Relaxed structures from a DFT study of a Si vacancy near the interface of HfO2/SiO2 on Si(110)

They can include metastable forms and reference structures, such as a clean host or a free molecule. Learned potentials proposed many of the starting structures, and made any amorphous part.

A periodic cell (H4Hf34O130Si121), relaxed in r2SCAN:
289
Lattice="10.8885 0 0 0 11.549 0 -0.6497 0.8591 35.8661" pbc="T T T"
Si 2.507 5.915 0.07
Si 2.572 9.928 0.235
Si 8.112 6.057 0.314
Si 1.239 7.952 0.291
Si 6.833 8.063 0.253
Si 6.833 4.036 0.375
Si 8.001 10.128 0.367
Si 2.66 2.206 0.519
Si 1.288 0.309 0.57
Si 6.617 0.476 0.589
Si 8.24 2.176 0.593
Si 1.224 4.047 0.628
Si 4.12 6.034 1.804
Si 5.376 7.987 2.128
Si 3.929 9.859 2.203
Si 5.402 4.115 2.281
Si 9.437 6.03 2.317
Si 10.779 7.985 2.269
Si 9.372 9.921 2.307
Si 5.236 0.261 2.419
Si 3.983 2.235 2.429
Si 10.803 0.257 2.459
Si 9.609 2.278 2.508
Si 0.099 4.259 2.651
Si 6.681 4.101 4.248
Si 8.041 6.018 4.217
Si 6.597 7.878 4.153
Si 1.172 8.005 4.21
Si 2.595 9.849 4.182
Si 7.995 9.802 4.226
Si 6.691 0.212 4.257
Si 1.278 0.259 4.31
Si 2.603 2.233 4.333
Si 8.04 2.164 4.267
Si 1.559 4.344 4.616
Si 3.596 5.716 5.977
Si 5.083 7.71 5.977
Si 5.246 4.017 6.128
Si 3.933 9.758 6.114
Si 10.73 0.191 6.158
Si 3.973 2.05 6.203
Si 9.401 2.147 6.194
Si 9.375 5.986 6.159
Si 10.751 7.896 6.153
Si 9.354 9.808 6.153
Si 5.317 11.675 6.162
Si 10.773 4.085 6.278
Si 6.493 7.799 7.943
Si 7.963 5.961 8.039
Si 7.912 9.732 8.036
Si 1.215 11.71 8.04
Si 2.567 2.095 8.1
Si 7.989 2.114 8.101
Si 6.608 4.035 8.059
Si 2.534 5.903 8.096
Si 1.221 7.872 8.074
Si 2.579 9.791 8.062
Si 6.638 11.719 8.086
Si 1.176 4.003 8.234
Si 9.379 5.969 9.918
Si 5.223 7.849 9.934
Si 10.648 11.68 9.855
Si 3.88 2.103 10.047
Si 9.367 2.085 10.029
Si 5.293 3.996 10.015
Si 3.9 5.897 10.041
Si -0.162 7.884 9.973
Si 3.896 9.797 10.033
Si 9.296 9.757 9.962
Si 5.26 11.722 9.999
Si 10.678 4.034 10.124
Si 1.079 11.695 11.743
Si 6.835 3.991 11.82
Si 8.065 5.971 11.82
Si 6.674 7.846 11.77
Si 2.33 2.134 11.858
Si 1.219 7.839 11.881
Si 8.008 9.787 11.949
Si 6.644 11.735 11.889
Si 8.083 2.022 11.999
Si 2.52 5.912 11.994
Si 2.494 9.817 11.968
Si 1.002 4.043 12.158
Si 5.338 4.066 13.534
Si 5.115 0.41 13.632
Si 3.79 2.311 13.609
Si 5.355 7.983 13.671
Si -0.153 11.687 13.707
Si 4.044 5.982 13.807
Si 9.263 5.977 13.826
Si -0.088 7.762 13.798
Si 9.473 9.662 13.847
Si 4.064 9.895 13.753
Si 9.206 1.876 14.125
Si 10.428 3.97 14.173
O 1.223 11.831 14.667
H 5.802 0.679 14.898
H 8.271 6.197 14.916
O 6.346 8.317 14.94
O 3.246 2.757 15.139
O 5.599 3.919 15.204
O 0.833 7.795 15.196
O 3.477 5.453 15.299
O 8.742 9.314 15.294
O 8.212 1.458 15.401
O 3.827 9.665 15.381
O 0.251 4.213 15.672
Si 4.074 4.006 15.851
Si 7.255 9.205 15.93
O 6.824 10.764 16.113
Si 1.238 11.526 16.243
O 0.409 10.144 16.403
Si 7.59 0.563 16.628
Si 0.904 8.612 16.581
Si 3.425 9.895 16.908
O 2.685 11.341 16.93
O 0.492 1.152 17.001
Si -0.134 4.494 17.207
O 2.393 8.671 17.22
O 7.163 8.46 17.345
O 4.025 3.903 17.441
O 9.401 5.384 17.356
O 6.507 1.396 17.527
O 8.772 11.637 17.636
O -0.08 8.004 17.681
O 1.061 5.248 18.004
O 10.406 3.163 18.05
O 4.518 9.915 18.104
Si 0.467 1.919 18.4
O 7.041 5.87 18.64
Si 8.632 5.748 18.708
O 1.926 2.304 19.01
Si 6.497 1.793 19.108
O 8.966 7.322 19.173
Hf 6.838 7.925 19.182
Si 10.465 7.996 19.239
O 7.294 3.158 19.335
Hf 3.638 3.71 19.357
Hf 9.109 11.128 19.493
O -0.117 0.998 19.636
Si 1.248 5.546 19.61
O 4.76 7.897 19.665
Si 4.213 9.475 19.658
O 4.99 2.05 19.753
O 2.834 5.582 19.85
O 7.7 9.617 19.871
O 7.247 0.606 19.971
O 0.58 6.985 19.994
O 10.368 9.44 19.966
O 8.991 4.976 20.088
O 2.718 9.798 20.125
O 0.576 4.367 20.483
O 5.014 4.769 20.506
Hf 6.991 4.542 20.724
O 5.216 10.115 20.752
O 6.692 6.71 21.011
Hf 1.605 1.457 21.07
O 2.985 2.954 21.144
Hf 4.479 6.631 21.416
O 9.026 11.289 21.531
Hf 6.902 10.757 21.603
O 3.172 12.027 21.788
Hf 10.092 4.661 21.925
Hf 4.583 2.104 21.984
O 3.08 7.961 22.016
O 0.717 11.196 21.988
O 6.388 3.052 22.055
O 9.542 7.434 22.082
Hf 2.483 9.993 22.139
Hf 9.988 9.425 22.224
O 8.069 5.019 22.534
O 7.791 9.201 22.584
O 5.654 12.006 22.622
O 9.443 2.87 22.674
O 1.009 2.16 22.823
O 3.393 5.572 22.799
Hf 7.728 7.121 22.807
O 0.938 8.778 22.943
O 0.515 5.544 22.999
O 5.598 7.402 23.099
Hf 10.132 0.876 23.223
Hf 1.777 6.978 23.454
O 3.75 2.892 23.724
Hf 7.579 2.916 23.742
O 3.782 10.02 23.756
O 8.231 0.977 23.893
O 9.782 10.484 23.884
O 5.979 4.692 24.437
Hf 4.011 4.833 24.536
Hf 4.876 8.493 24.619
O 6.29 10.126 24.613
Hf 4.975 11.678 24.573
Hf 1.902 2.295 24.737
O 6.043 1.886 24.781
O 8.333 6.756 24.75
O 3.325 7.125 24.835
O 0.179 1.142 25.004
O 3.131 0.768 25.25
O 2.073 4.279 25.266
O 0.678 6.82 25.359
Hf 8.279 10.546 25.4
O 7.957 3.527 25.64
Hf 7.151 5.457 26.006
O 5.859 7.087 25.995
O 9.746 9.25 26.014
Hf 9.796 7.364 26.118
O 8.853 12.038 26.49
O 3.887 5.42 26.648
O 4.512 9.245 26.601
O 5.288 11.815 26.632
Hf 6.443 2.355 26.727
Hf 1.745 5.685 26.798
O 1.591 2.049 26.872
O 7.374 9.798 27.046
Hf -0.118 12.069 27.042
O 4.393 2.575 27.162
O 8.577 6.154 27.322
Hf 3.256 0.798 27.397
O 6.22 4.29 27.389
O 1.728 10.848 27.363
O 0.139 4.671 27.549
Hf 4.458 7.342 27.461
O 2.446 7.557 27.609
Hf 5.746 10.201 27.916
O -0.125 7.42 27.981
Hf 1.112 9.057 28.248
Hf 4.391 4.177 28.419
O 6.777 1.709 28.535
O -0.436 1.758 28.479
O 2.455 4.561 28.468
O 10.37 10.458 28.47
Hf 1.033 3.047 28.684
O 5.374 8.499 28.935
Hf 9.771 5.682 28.963
O 4.895 6.056 29.028
O 4.297 11.435 28.999
O 2.638 1.839 29.238
O 7.985 11.304 29.583
O 8.259 4.617 29.704
Si 9.447 10.635 29.8
Si 7.287 1.175 29.957
O 0.193 4.353 30.105
O 1.725 9.028 30.062
O 4.663 3.295 30.327
O 9.11 9.167 30.283
Hf 4.101 1.139 30.57
O 8.34 2.185 30.625
O 9.735 6.753 30.633
Hf 5.348 7.213 30.638
O 6.023 0.913 30.922
O 10.314 11.473 30.868
Si 8.176 3.743 31.053
O 7.209 7.504 31.09
Si 8.767 7.899 31.2
O 3.976 8.404 31.348
Si 2.382 8.5 31.463
O 0.431 2.3 31.57
Si 0.058 3.887 31.668
Si 5.191 4.051 31.718
O 4.808 5.595 31.711
O 1.759 7.043 31.81
O 6.792 3.917 31.858
Si -0.251 0.905 32.093
O 9.399 4.08 32.088
O 3.267 11.772 32.085
O 1.119 4.645 32.62
O 9.033 8.364 32.73
O 1.999 9.491 32.674
O 9.296 1.204 32.94
O 4.463 3.126 32.855
Si 1.291 6.197 33.097
Si 2.26 11.027 33.109
O 0.827 11.759 33.056
O -0.167 6.612 33.629
Si 9.628 7.703 34.058
O 2.31 6.439 34.351
Si 9.056 1.27 34.528
Si 4.443 3.126 34.485
O 2.75 11.002 34.666
O 8.475 6.927 34.883
H 5.316 8.862 34.903
O 8.239 2.601 34.981
O 2.907 3.131 34.991
O 5.214 4.486 34.953
O -0.561 8.855 34.959
O 8.315 11.439 34.963
O 5.167 1.788 35.06
O -0.38 1.406 35.185
H -0.504 4.715 35.48

A periodic cell (H4Hf34O130Si121, charge -4), relaxed in r2SCAN:
289
Lattice="10.8885 0 0 0 11.549 0 -0.6497 0.8591 35.8661" pbc="T T T"
Si 2.588 5.893 0.14
Si 8.116 6.032 0.344
Si 6.828 8.027 0.292
Si 2.566 9.888 0.285
Si 6.821 4.013 0.408
Si 1.267 7.886 0.368
Si 8.022 10.075 0.398
Si 2.657 2.183 0.545
Si 1.289 0.281 0.596
Si 6.618 0.429 0.584
Si 8.21 2.144 0.598
Si 1.239 4.038 0.621
Si 3.885 6.019 2.09
Si 5.328 7.893 2.132
Si 3.941 9.817 2.233
Si 5.356 4.166 2.268
Si 9.468 6.013 2.332
Si 9.425 9.84 2.329
Si 5.226 0.237 2.409
Si 3.998 2.228 2.44
Si 0.008 7.92 2.406
Si 10.786 0.22 2.468
Si 9.575 2.232 2.494
Si 0.067 4.182 2.624
Si 6.596 7.884 4.142
Si 6.692 0.203 4.244
Si 6.647 4.111 4.233
Si 8.038 6.012 4.212
Si 2.562 9.781 4.191
Si 8.003 9.794 4.219
Si 1.292 0.2 4.297
Si 2.559 2.184 4.31
Si 8.009 2.169 4.26
Si 1.451 7.726 4.312
Si 1.545 4.287 4.534
Si 3.442 5.882 5.76
Si 5.106 7.736 5.983
Si 5.308 0.169 6.15
Si 10.722 0.188 6.135
Si 5.151 4.144 6.074
Si 9.408 5.994 6.133
Si -0.097 7.913 6.096
Si 3.956 9.787 6.092
Si 9.365 9.794 6.147
Si 3.974 2.106 6.165
Si 9.383 2.143 6.178
Si 10.772 4.058 6.212
Si 6.524 7.833 7.913
Si 6.575 4.066 7.987
Si 2.552 5.937 7.996
Si 7.971 5.972 7.999
Si 2.583 9.798 8.03
Si 7.926 9.76 8.03
Si 1.225 11.725 8.01
Si 2.572 2.117 8.065
Si 7.965 2.141 8.069
Si 1.21 7.884 8.051
Si 6.637 11.736 8.074
Si 1.191 4.032 8.167
Si 10.665 11.706 9.832
Si 9.384 5.974 9.884
Si 5.238 7.852 9.895
Si 9.313 9.784 9.948
Si 3.885 2.12 10.019
Si 9.369 2.109 9.986
Si 5.299 4.015 9.977
Si 3.891 5.909 9.974
Si -0.161 7.897 9.953
Si 3.906 9.801 10
Si 5.26 11.735 9.984
Si 10.701 4.047 10.075
Si 6.685 7.845 11.735
Si 1.105 11.707 11.713
Si 2.357 2.147 11.849
Si 6.826 3.999 11.808
Si 8.077 5.967 11.792
Si 1.228 7.837 11.855
Si 2.502 9.815 11.928
Si 8.008 9.797 11.924
Si 6.648 11.749 11.876
Si 8.095 2.037 11.964
Si 2.544 5.918 11.956
Si 1.02 4.052 12.123
Si 5.347 4.07 13.547
Si 5.121 0.404 13.628
Si 3.803 2.316 13.617
Si 5.367 7.975 13.631
Si 4.067 9.883 13.702
Si -0.125 11.666 13.672
Si 4.042 5.98 13.792
Si 9.279 5.967 13.798
Si -0.08 7.757 13.763
Si 9.476 9.651 13.811
Si 9.25 1.87 14.066
Si 10.461 3.969 14.15
O 1.236 11.789 14.661
H 5.791 0.621 14.915
H 8.301 6.188 14.903
O 6.351 8.322 14.909
O 3.252 2.763 15.15
O 5.594 3.938 15.228
O 0.813 7.799 15.186
O 8.273 1.419 15.349
O 3.472 5.463 15.296
O 8.769 9.28 15.275
O 3.819 9.625 15.333
O 0.265 4.2 15.671
Si 4.064 4.02 15.871
Si 7.28 9.173 15.909
O 6.877 10.737 16.119
Si 1.263 11.505 16.237
O 0.415 10.14 16.44
Si 7.672 0.537 16.587
Si 0.899 8.598 16.576
Si 3.44 9.848 16.862
O 2.717 11.302 16.905
O 0.57 1.16 16.998
Si -0.102 4.467 17.211
O 2.399 8.636 17.189
O 7.177 8.396 17.308
O 9.426 5.342 17.373
O 6.619 1.415 17.462
O 3.993 3.919 17.462
O 8.857 11.611 17.593
O -0.064 7.976 17.687
O 1.087 5.219 18.018
O 4.538 9.843 18.049
O 10.445 3.134 18.058
Si 0.513 1.896 18.412
O 7.064 5.836 18.623
Si 8.65 5.706 18.723
O 1.96 2.288 19.045
Si 6.541 1.764 19.053
O 8.989 7.28 19.177
Hf 6.849 7.882 19.156
Si 10.489 7.951 19.248
O 7.352 3.112 19.362
Hf 3.731 3.591 19.409
Hf 9.149 11.097 19.462
O -0.074 0.959 19.626
O 5.021 1.994 19.585
Si 1.292 5.495 19.626
O 4.753 7.82 19.609
Si 4.215 9.4 19.601
O 7.76 9.569 19.778
O 7.288 0.55 19.887
O 2.866 5.532 19.896
O 0.603 6.936 19.996
O 10.405 9.396 19.976
O 9.004 4.947 20.109
O 2.726 9.743 20.068
O 0.596 4.33 20.503
O 5.056 4.759 20.487
O 5.247 10.02 20.671
Hf 7 4.479 20.752
O 6.705 6.68 21
Hf 1.664 1.446 21.087
O 3.071 2.882 21.216
Hf 4.454 6.586 21.385
Hf 6.916 10.704 21.517
O 9.038 11.262 21.505
O 3.19 11.94 21.733
Hf 10.105 4.649 21.935
O 3.057 7.939 21.967
O 0.718 11.175 21.997
O 6.379 3.036 22.09
O 9.553 7.392 22.089
Hf 2.479 9.967 22.09
Hf 9.979 9.402 22.214
Hf 4.568 2.022 22.335
O 7.806 9.159 22.523
O 8.082 4.989 22.56
O 5.798 11.91 22.576
O 9.472 2.837 22.66
O 3.369 5.597 22.806
Hf 7.719 7.099 22.787
O 1.053 2.113 22.869
O 0.93 8.767 22.93
O 0.518 5.527 23.025
O 5.589 7.409 23.08
Hf 10.171 0.853 23.236
Hf 1.777 6.984 23.447
Hf 7.595 2.871 23.735
O 3.752 9.986 23.735
O 3.639 3.069 23.877
O 9.768 10.46 23.878
O 8.278 0.974 23.958
O 5.916 4.776 24.463
Hf 4.86 11.661 24.507
Hf 3.958 4.945 24.603
Hf 4.929 8.517 24.611
O 6.317 10.085 24.591
O 5.975 1.915 24.686
Hf 1.879 2.356 24.796
O 8.306 6.767 24.752
O 3.314 7.161 24.829
O 0.153 1.149 25.04
O 3.063 0.798 25.32
O 1.989 4.363 25.356
O 0.649 6.86 25.369
Hf 8.252 10.577 25.384
O 7.892 3.536 25.634
Hf 7.115 5.467 26.003
O 5.835 7.12 26.022
O 9.708 9.266 26.031
Hf 9.76 7.384 26.113
O 8.832 12.046 26.518
O 4.493 9.294 26.599
O 5.259 11.889 26.622
Hf 6.326 2.368 26.676
O 3.823 5.494 26.714
O 1.539 2.085 26.928
Hf 1.671 5.739 26.861
O 7.349 9.846 27.053
Hf -0.158 12.096 27.069
O 4.31 2.627 27.186
O 8.54 6.185 27.332
Hf 3.214 0.831 27.421
O 6.152 4.318 27.371
O 1.689 10.873 27.405
Hf 4.433 7.404 27.479
O 0.081 4.684 27.591
O 2.425 7.629 27.633
Hf 5.718 10.258 27.898
O -0.124 7.409 27.973
Hf 1.074 9.085 28.27
Hf 4.349 4.235 28.441
O -0.482 1.777 28.518
O 6.768 1.791 28.491
O 2.404 4.594 28.524
O 10.321 10.46 28.491
Hf 0.986 3.066 28.737
Hf 9.72 5.719 28.983
O 4.88 6.109 29.046
O 5.362 8.556 28.951
O 4.277 11.482 29.012
O 2.589 1.858 29.292
O 7.963 11.379 29.552
O 8.197 4.687 29.748
Si 9.399 10.677 29.815
Si 7.264 1.249 29.916
O 0.132 4.401 30.131
O 1.669 9.039 30.086
O 4.632 3.34 30.338
O 9.003 9.239 30.34
Hf 4.071 1.175 30.599
O 8.31 2.245 30.616
O 9.698 6.833 30.621
Hf 5.324 7.253 30.661
O 6.006 0.976 30.885
O 10.288 11.508 30.867
Si 8.135 3.79 31.084
O 7.175 7.535 31.157
Si 8.732 7.95 31.254
O 3.936 8.435 31.343
Si 2.341 8.51 31.483
O 0.384 2.336 31.554
Si 0.02 3.924 31.694
Si 5.152 4.078 31.746
O 4.781 5.627 31.721
O 1.744 7.045 31.824
O 6.754 3.943 31.891
Si -0.269 0.93 32.1
O 9.362 4.117 32.115
O 3.28 11.76 32.103
O 1.107 4.655 32.626
O 1.964 9.508 32.683
O 9.04 8.394 32.775
O 4.43 3.126 32.858
O 9.284 1.207 32.953
O 0.841 11.797 33.024
Si 1.287 6.206 33.134
Si 2.255 11.035 33.137
O -0.189 6.615 33.604
Si 9.626 7.698 34.107
O 2.314 6.439 34.359
Si 4.438 3.095 34.507
Si 9.059 1.242 34.557
O 2.723 10.996 34.686
O 8.457 6.904 34.88
H 5.346 8.835 34.914
O 5.17 1.742 35.033
O 8.247 2.576 34.989
O 2.902 3.085 34.998
O 5.219 4.451 34.954
O -0.549 8.814 35.026
O 8.322 11.407 34.971
O -0.361 1.362 35.178
H -0.441 4.682 35.424

A periodic cell (H4Hf34O130Si121, charge -3, net moment 1 μB), relaxed in r2SCAN:
289
Lattice="10.8885 0 0 0 11.549 0 -0.6497 0.8591 35.8661" pbc="T T T"
Si 2.609 5.885 0.132
Si 8.14 6.027 0.342
Si 6.857 8.026 0.283
Si 2.579 9.885 0.278
Si 6.842 4.01 0.407
Si 1.292 7.875 0.367
Si 8.063 10.063 0.405
Si 2.68 2.175 0.543
Si 1.306 0.279 0.593
Si 6.653 0.426 0.596
Si 8.24 2.149 0.603
Si 1.262 4.032 0.622
Si 3.907 6.021 2.082
Si 5.347 7.895 2.115
Si 3.956 9.816 2.224
Si 5.371 4.166 2.259
Si 9.486 6.006 2.34
Si 9.463 9.82 2.347
Si 5.24 0.236 2.406
Si 4.015 2.228 2.437
Si 0.06 7.885 2.426
Si 10.799 0.217 2.464
Si 9.598 2.235 2.508
Si 0.098 4.189 2.631
Si 6.598 7.886 4.13
Si 6.701 0.204 4.24
Si 6.646 4.114 4.229
Si 8.039 6.013 4.21
Si 2.591 9.804 4.193
Si 8.009 9.792 4.214
Si 1.285 0.198 4.301
Si 2.579 2.159 4.308
Si 8.012 2.172 4.257
Si 1.489 7.75 4.377
Si 1.548 4.246 4.567
Si 3.33 5.909 5.698
Si 5.074 7.743 5.949
Si 5.106 4.168 6.038
Si 5.319 0.18 6.15
Si 10.715 0.189 6.14
Si 9.397 5.995 6.136
Si -0.11 7.915 6.122
Si 3.962 9.809 6.102
Si 9.356 9.798 6.145
Si 3.975 2.109 6.171
Si 9.371 2.14 6.181
Si 10.755 4.055 6.231
Si 6.49 7.825 7.899
Si 6.537 4.084 7.967
Si 2.511 5.945 7.981
Si 7.951 5.975 7.996
Si 2.574 9.806 8.035
Si 7.907 9.753 8.02
Si 1.212 11.729 8.016
Si 2.561 2.119 8.067
Si 7.941 2.155 8.063
Si 1.188 7.898 8.074
Si 6.631 11.74 8.076
Si 1.171 4.031 8.181
Si 10.635 11.71 9.826
Si 9.362 5.979 9.886
Si 5.219 7.857 9.891
Si 9.285 9.784 9.947
Si 3.87 2.123 10.019
Si 9.343 2.119 9.984
Si 5.28 4.021 9.967
Si 3.873 5.915 9.953
Si 10.703 7.904 9.968
Si 3.891 9.807 10.004
Si 5.247 11.738 9.983
Si 10.678 4.052 10.083
Si 6.665 7.847 11.735
Si 1.075 11.711 11.712
Si 2.334 2.147 11.844
Si 6.808 4.003 11.797
Si 8.058 5.972 11.795
Si 2.524 5.92 11.942
Si 1.209 7.841 11.861
Si 2.481 9.822 11.929
Si 7.987 9.8 11.927
Si 6.629 11.752 11.878
Si 8.075 2.04 11.966
Si 1.001 4.055 12.125
Si 5.328 4.069 13.533
Si 5.102 0.407 13.629
Si 3.781 2.315 13.612
Si 5.348 7.981 13.632
Si 4.047 9.888 13.706
Si -0.148 11.674 13.677
Si 4.029 5.981 13.781
Si 9.26 5.972 13.802
Si -0.096 7.761 13.77
Si 9.458 9.655 13.814
Si 9.224 1.876 14.075
Si 10.44 3.973 14.152
O 1.217 11.798 14.658
H 5.775 0.63 14.913
H 8.278 6.192 14.904
O 6.334 8.329 14.908
O 3.235 2.764 15.145
O 5.58 3.936 15.212
O 0.802 7.804 15.188
O 3.456 5.461 15.282
O 8.749 9.288 15.275
O 3.802 9.625 15.335
O 8.244 1.43 15.357
O 0.25 4.203 15.668
Si 4.053 4.021 15.859
Si 7.261 9.182 15.909
O 6.855 10.745 16.122
Si 1.249 11.512 16.235
O 0.402 10.146 16.436
Si 7.645 0.546 16.596
Si 0.886 8.605 16.576
Si 3.425 9.855 16.865
O 2.704 11.31 16.901
O 0.555 1.165 16.998
Si -0.116 4.472 17.208
O 2.384 8.644 17.195
O 7.16 8.405 17.309
O 9.413 5.349 17.369
O 6.586 1.413 17.48
O 3.992 3.918 17.452
O 8.835 11.622 17.599
O -0.08 7.984 17.685
O 1.075 5.224 18.011
O 10.434 3.141 18.059
O 4.524 9.853 18.053
Si 0.504 1.904 18.411
O 7.053 5.842 18.628
Si 8.641 5.715 18.719
O 1.953 2.294 19.042
Si 6.528 1.77 19.07
O 8.978 7.289 19.176
Hf 6.841 7.891 19.157
Si 10.479 7.958 19.247
O 7.34 3.121 19.36
Hf 3.715 3.612 19.395
Hf 9.146 11.104 19.462
O -0.08 0.967 19.628
O 5.016 2.006 19.638
Si 1.28 5.501 19.619
O 4.747 7.831 19.616
Si 4.209 9.411 19.606
O 7.752 9.577 19.786
O 7.285 0.561 19.901
O 2.856 5.533 19.885
O 0.594 6.942 19.992
O 10.398 9.402 19.976
O 8.996 4.956 20.106
O 2.722 9.756 20.082
O 0.587 4.334 20.498
O 5.045 4.766 20.488
Hf 6.993 4.492 20.745
O 5.245 10.033 20.674
O 6.7 6.688 21.004
Hf 1.652 1.45 21.088
O 3.06 2.896 21.205
Hf 4.46 6.597 21.392
Hf 6.918 10.708 21.519
O 9.036 11.265 21.507
O 3.188 11.956 21.744
Hf 10.101 4.662 21.93
O 3.064 7.947 21.98
O 0.72 11.182 21.995
O 6.372 3.041 22.089
O 9.55 7.396 22.087
Hf 2.48 9.973 22.102
Hf 9.98 9.407 22.215
Hf 4.568 2.038 22.276
O 7.803 9.166 22.534
O 8.073 4.992 22.558
O 5.787 11.919 22.577
O 9.469 2.852 22.659
O 3.375 5.596 22.806
Hf 7.719 7.103 22.792
O 1.045 2.128 22.861
O 0.931 8.771 22.933
O 0.521 5.531 23.02
O 5.591 7.409 23.087
Hf 10.163 0.862 23.236
Hf 1.777 6.984 23.451
Hf 7.6 2.897 23.734
O 3.763 10.002 23.74
O 3.652 3.045 23.853
O 9.768 10.469 23.876
O 8.276 0.992 23.952
O 5.93 4.761 24.463
Hf 4.906 11.678 24.513
Hf 3.97 4.93 24.594
Hf 4.915 8.515 24.613
O 6.307 10.099 24.602
O 5.992 1.919 24.7
Hf 1.88 2.357 24.791
O 8.315 6.766 24.752
O 3.319 7.156 24.831
O 0.161 1.15 25.035
O 3.087 0.806 25.293
O 2.007 4.356 25.344
O 0.66 6.855 25.367
Hf 8.261 10.572 25.391
O 7.908 3.538 25.637
Hf 7.125 5.471 26.008
O 5.844 7.117 26.017
O 9.721 9.265 26.026
Hf 9.773 7.382 26.115
O 8.844 12.041 26.515
O 4.499 9.285 26.602
O 5.273 11.877 26.616
Hf 6.354 2.371 26.686
O 3.841 5.483 26.705
O 1.556 2.081 26.917
Hf 1.689 5.734 26.857
O 7.36 9.834 27.052
Hf -0.142 12.089 27.066
O 4.334 2.621 27.18
O 8.554 6.182 27.333
Hf 3.231 0.828 27.408
O 6.172 4.316 27.379
O 1.705 10.87 27.394
Hf 4.447 7.392 27.481
O 0.098 4.681 27.588
O 2.439 7.618 27.631
Hf 5.728 10.246 27.901
O -0.111 7.41 27.972
Hf 1.092 9.081 28.268
Hf 4.363 4.225 28.443
O -0.463 1.772 28.511
O 6.781 1.777 28.496
O 2.42 4.589 28.517
O 10.34 10.454 28.49
Hf 1.002 3.063 28.733
O 5.379 8.544 28.95
Hf 9.737 5.714 28.984
O 4.891 6.099 29.048
O 4.289 11.475 29.001
O 2.609 1.855 29.278
O 7.98 11.367 29.553
O 8.219 4.675 29.744
Si 9.418 10.668 29.815
Si 7.28 1.235 29.921
O 0.154 4.395 30.129
O 1.692 9.034 30.083
O 4.647 3.33 30.34
O 9.026 9.23 30.343
Hf 4.086 1.166 30.591
O 8.326 2.233 30.617
O 9.715 6.822 30.626
Hf 5.342 7.242 30.664
O 6.019 0.961 30.885
O 10.306 11.502 30.866
Si 8.155 3.78 31.081
O 7.193 7.529 31.161
Si 8.751 7.942 31.257
O 3.957 8.429 31.345
Si 2.362 8.504 31.482
O 0.405 2.329 31.551
Si 0.04 3.917 31.692
Si 5.172 4.068 31.747
O 4.799 5.616 31.723
O 1.766 7.039 31.824
O 6.774 3.935 31.887
Si -0.252 0.925 32.098
O 9.382 4.109 32.113
O 3.292 11.756 32.098
O 1.124 4.648 32.627
O 1.98 9.501 32.682
O 9.063 8.385 32.779
O 4.456 3.113 32.862
O 9.302 1.206 32.953
O 0.854 11.79 33.027
Si 1.312 6.198 33.132
Si 2.269 11.029 33.132
O -0.158 6.614 33.618
Si 9.645 7.689 34.111
O 2.342 6.425 34.358
Si 4.471 3.083 34.508
Si 9.081 1.246 34.556
O 2.738 10.991 34.683
O 8.477 6.885 34.879
H 5.384 8.838 34.9
O 5.212 1.736 35.041
O 8.266 2.577 34.994
O 2.936 3.07 35.006
O 5.247 4.444 34.952
O 8.353 11.408 34.98
O -0.548 8.802 35.051
O -0.34 1.374 35.177
H -0.438 4.678 35.444
